Computed values

We ran MACE-MPA-0 (machine-learned potential) on TaN (space group P63/mmc) (remark: without LO-TO splitting) and found that its highest optical phonon frequency at Γ is 622 1/cm.